Computed values

At the RPBE ΔSCF on r2SCAN+rVV10 geometries level, a surface Ru atom (bonded to 6 Al and 4 Ru, and to Br of the adsorbate; 0.1 Å above the adsorbate-free surface's top heavy atom) beside intact adsorbed HBr on bare RuAl(110) (coverage 1.00 per nm²) (remark: its lab check passed, but had no case like this; at best metastable, as a reacted form is lower) shows a Ru 3d5/2 binding energy shift relative to the substrate peak of 0.06 eV.